First-principles data

| formula | symmetry | functional | result |
|---|---|---|---|
| monoclinic Hg2V3Br8 | C2/m, monoclinic | r2SCAN+U+rVV10 | plasma frequency 0.38 eV; rms Fermi velocity 0.81 ×10⁵ m/s; resistivity times mean free path 315 ×10⁻¹⁶ Ω m²; lowest plasma frequency 0.21 eV; highest plasma frequency 0.49 eV; resistivity times mean free path along best axis 233 ×10⁻¹⁶ Ω m² |
| trigonal La2Pd6Zn | P-3m1, trigonal | r²SCAN | plasma frequency 3.78 eV; rms Fermi velocity 6.29 ×10⁵ m/s; resistivity times mean free path 22.4 ×10⁻¹⁶ Ω m²; lowest plasma frequency 3.13 eV; highest plasma frequency 4.83 eV; resistivity times mean free path along best axis 13.6 ×10⁻¹⁶ Ω m² |
| Pd6ScO8 | Fm-3m | r²SCAN | plasma frequency 1.46 eV; rms Fermi velocity 1.44 ×10⁵ m/s; resistivity times mean free path 35.0 ×10⁻¹⁶ Ω m² |
| cubic TaCo4Zn | F-43m, cubic | r²SCAN | plasma frequency 3.35 eV; rms Fermi velocity 2.26 ×10⁵ m/s; resistivity times mean free path 11.0 ×10⁻¹⁶ Ω m²; spin polarisation of current 2 % |
| RhPt4Cu7 | P-3m1 | r²SCAN | plasma frequency 6.23 eV; rms Fermi velocity 6.43 ×10⁵ m/s; resistivity times mean free path 8.97 ×10⁻¹⁶ Ω m²; lowest plasma frequency 3.95 eV; highest plasma frequency 7.10 eV; resistivity times mean free path along best axis 7.07 ×10⁻¹⁶ Ω m² |
| tetragonal Sr5SnSi2 | I4/mcm, tetragonal | r²SCAN | plasma frequency 0.67 eV; rms Fermi velocity 2.03 ×10⁵ m/s; resistivity times mean free path 240 ×10⁻¹⁶ Ω m²; lowest plasma frequency 0.34 eV; highest plasma frequency 0.79 eV; resistivity times mean free path along best axis 173 ×10⁻¹⁶ Ω m² |
| tetragonal Hf2TiTaN | P4/mmm, tetragonal | r²SCAN | plasma frequency 4.36 eV; rms Fermi velocity 4.59 ×10⁵ m/s; resistivity times mean free path 12.4 ×10⁻¹⁶ Ω m²; lowest plasma frequency 4.32 eV; highest plasma frequency 4.38 eV; resistivity times mean free path along best axis 12.3 ×10⁻¹⁶ Ω m² |
| hexagonal LaPd6Sb4 | P-6m2, hexagonal | r²SCAN | plasma frequency 3.53 eV; rms Fermi velocity 5.35 ×10⁵ m/s; resistivity times mean free path 22.2 ×10⁻¹⁶ Ω m²; lowest plasma frequency 3.04 eV; highest plasma frequency 4.33 eV; resistivity times mean free path along best axis 15.4 ×10⁻¹⁶ Ω m² |
| tetragonal YV2Ru2 | I4/mmm, tetragonal | r²SCAN | plasma frequency 3.04 eV; rms Fermi velocity 2.98 ×10⁵ m/s; resistivity times mean free path 16.4 ×10⁻¹⁶ Ω m²; lowest plasma frequency 2.90 eV; highest plasma frequency 3.11 eV; resistivity times mean free path along best axis 15.9 ×10⁻¹⁶ Ω m² |
| rhombohedral Ca3Ni6Pd2Pt | R-3m, rhombohedral | r²SCAN | plasma frequency 3.16 eV; rms Fermi velocity 3.32 ×10⁵ m/s; resistivity times mean free path 18.4 ×10⁻¹⁶ Ω m²; lowest plasma frequency 2.85 eV; highest plasma frequency 3.31 eV; resistivity times mean free path along best axis 16.9 ×10⁻¹⁶ Ω m² |
| Pd5Ga3 | Cmmm | r²SCAN | plasma frequency 4.74 eV; rms Fermi velocity 6.16 ×10⁵ m/s; resistivity times mean free path 14.7 ×10⁻¹⁶ Ω m²; lowest plasma frequency 4.46 eV; highest plasma frequency 5.07 eV; resistivity times mean free path along best axis 12.9 ×10⁻¹⁶ Ω m² |
| Ag3Zn2Al | Cmmm | r²SCAN | plasma frequency 7.58 eV; rms Fermi velocity 13.3 ×10⁵ m/s; resistivity times mean free path 11.8 ×10⁻¹⁶ Ω m²; lowest plasma frequency 7.15 eV; highest plasma frequency 8.27 eV; resistivity times mean free path along best axis 9.97 ×10⁻¹⁶ Ω m² |
| ThCr2Si2-type LaNi2As2 | - | r²SCAN | plasma frequency 4.20 eV; rms Fermi velocity 4.94 ×10⁵ m/s; resistivity times mean free path 14.3 ×10⁻¹⁶ Ω m²; lowest plasma frequency 3.99 eV; highest plasma frequency 4.60 eV; resistivity times mean free path along best axis 12.4 ×10⁻¹⁶ Ω m² |
| cubic Fe15Rh | Pm-3m, cubic | r²SCAN | plasma frequency 5.53 eV; rms Fermi velocity 4.26 ×10⁵ m/s; resistivity times mean free path 9.00 ×10⁻¹⁶ Ω m²; spin polarisation of current 42 % |
| orthorhombic Ca3Ag9Al2 | Immm, orthorhombic | r²SCAN | plasma frequency 4.54 eV; rms Fermi velocity 6.77 ×10⁵ m/s; resistivity times mean free path 17.5 ×10⁻¹⁶ Ω m²; lowest plasma frequency 3.78 eV; highest plasma frequency 5.69 eV; resistivity times mean free path along best axis 11.5 ×10⁻¹⁶ Ω m² |
| VFeIr2 | P4/mmm | r²SCAN | plasma frequency 5.31 eV; rms Fermi velocity 3.94 ×10⁵ m/s; resistivity times mean free path 7.85 ×10⁻¹⁶ Ω m²; lowest plasma frequency 4.72 eV; highest plasma frequency 5.58 eV; resistivity times mean free path along best axis 7.06 ×10⁻¹⁶ Ω m² |
| hexagonal Mg4Ir2SnGe | P-6m2, hexagonal | r²SCAN | plasma frequency 4.85 eV; rms Fermi velocity 6.93 ×10⁵ m/s; resistivity times mean free path 16.6 ×10⁻¹⁶ Ω m²; lowest plasma frequency 1.89 eV; highest plasma frequency 5.79 eV; resistivity times mean free path along best axis 12.3 ×10⁻¹⁶ Ω m² |
| orthorhombic Sc7Pt2S2 | Imm2, orthorhombic | r²SCAN | plasma frequency 2.12 eV; rms Fermi velocity 2.15 ×10⁵ m/s; resistivity times mean free path 24.9 ×10⁻¹⁶ Ω m²; lowest plasma frequency 0.88 eV; highest plasma frequency 3.34 eV; resistivity times mean free path along best axis 10.5 ×10⁻¹⁶ Ω m² |
| orthorhombic CaCuZn3 | Cmcm, orthorhombic | r²SCAN | plasma frequency 6.35 eV; rms Fermi velocity 7.73 ×10⁵ m/s; resistivity times mean free path 10.2 ×10⁻¹⁶ Ω m²; lowest plasma frequency 5.72 eV; highest plasma frequency 6.72 eV; resistivity times mean free path along best axis 8.82 ×10⁻¹⁶ Ω m² |
| cubic HoPd3S4 | Pm-3n, cubic | r²SCAN | plasma frequency 2.48 eV; rms Fermi velocity 2.96 ×10⁵ m/s; resistivity times mean free path 27.9 ×10⁻¹⁶ Ω m² |
| rhombohedral Ti3Fe8Si | R3m, rhombohedral | r²SCAN | plasma frequency 2.94 eV; rms Fermi velocity 2.76 ×10⁵ m/s; resistivity times mean free path 17.1 ×10⁻¹⁶ Ω m²; lowest plasma frequency 2.83 eV; highest plasma frequency 3.14 eV; resistivity times mean free path along best axis 16.3 ×10⁻¹⁶ Ω m² |
| La4Pt3Cu | Pmm2 | r²SCAN | plasma frequency 4.51 eV; rms Fermi velocity 4.97 ×10⁵ m/s; resistivity times mean free path 12.7 ×10⁻¹⁶ Ω m²; lowest plasma frequency 3.69 eV; highest plasma frequency 5.33 eV; resistivity times mean free path along best axis 9.29 ×10⁻¹⁶ Ω m² |
| tetragonal Ca2Pd5As2 | P4/mmm, tetragonal | r²SCAN | plasma frequency 3.73 eV; rms Fermi velocity 5.27 ×10⁵ m/s; resistivity times mean free path 20.1 ×10⁻¹⁶ Ω m²; lowest plasma frequency 3.64 eV; highest plasma frequency 3.90 eV; resistivity times mean free path along best axis 20.0 ×10⁻¹⁶ Ω m² |
| tetragonal ordered Hf0.5Ti0.5Fe | P4/mmm, tetragonal | r²SCAN | plasma frequency 3.20 eV; rms Fermi velocity 5.56 ×10⁵ m/s; resistivity times mean free path 28.0 ×10⁻¹⁶ Ω m²; lowest plasma frequency 3.17 eV; highest plasma frequency 3.21 eV; resistivity times mean free path along best axis 27.8 ×10⁻¹⁶ Ω m² |
| orthorhombic Pd2IrSe2 | Ibam, orthorhombic | r²SCAN | plasma frequency 3.22 eV; rms Fermi velocity 4.46 ×10⁵ m/s; resistivity times mean free path 22.4 ×10⁻¹⁶ Ω m²; lowest plasma frequency 3.17 eV; highest plasma frequency 3.29 eV; resistivity times mean free path along best axis 20.0 ×10⁻¹⁶ Ω m² |
| monoclinic Ca3PdZn3 | C2/m, monoclinic | r²SCAN | plasma frequency 3.60 eV; rms Fermi velocity 4.66 ×10⁵ m/s; resistivity times mean free path 19.9 ×10⁻¹⁶ Ω m²; lowest plasma frequency 2.58 eV; highest plasma frequency 4.22 eV; resistivity times mean free path along best axis 14.8 ×10⁻¹⁶ Ω m² |
| tetragonal Au6In | P4/mmm, tetragonal | r²SCAN | plasma frequency 6.37 eV; rms Fermi velocity 10.0 ×10⁵ m/s; resistivity times mean free path 13.0 ×10⁻¹⁶ Ω m²; lowest plasma frequency 6.25 eV; highest plasma frequency 6.61 eV; resistivity times mean free path along best axis 11.7 ×10⁻¹⁶ Ω m² |
| tetragonal Ti2IrAu | P4/mmm, tetragonal | r²SCAN | plasma frequency 4.42 eV; rms Fermi velocity 3.70 ×10⁵ m/s; resistivity times mean free path 10.2 ×10⁻¹⁶ Ω m²; lowest plasma frequency 2.97 eV; highest plasma frequency 4.99 eV; resistivity times mean free path along best axis 7.94 ×10⁻¹⁶ Ω m² |
| tetragonal La3GaO | P4/mmm, tetragonal | r²SCAN | plasma frequency 3.97 eV; rms Fermi velocity 3.95 ×10⁵ m/s; resistivity times mean free path 13.4 ×10⁻¹⁶ Ω m²; lowest plasma frequency 3.05 eV; highest plasma frequency 4.36 eV; resistivity times mean free path along best axis 11.3 ×10⁻¹⁶ Ω m² |
| tetragonal La6ZnIn | I4/mmm, tetragonal | r²SCAN | plasma frequency 2.62 eV; rms Fermi velocity 3.47 ×10⁵ m/s; resistivity times mean free path 27.0 ×10⁻¹⁶ Ω m²; lowest plasma frequency 1.34 eV; highest plasma frequency 3.06 eV; resistivity times mean free path along best axis 20.3 ×10⁻¹⁶ Ω m² |
| Li3Pd | Fm-3m | r²SCAN | plasma frequency 5.74 eV; rms Fermi velocity 8.46 ×10⁵ m/s; resistivity times mean free path 13.3 ×10⁻¹⁶ Ω m² |
| Mg2AgIn8 | P4/mmm | r²SCAN | plasma frequency 7.54 eV; rms Fermi velocity 11.5 ×10⁵ m/s; resistivity times mean free path 10.4 ×10⁻¹⁶ Ω m²; lowest plasma frequency 7.19 eV; highest plasma frequency 7.71 eV; resistivity times mean free path along best axis 10.1 ×10⁻¹⁶ Ω m² |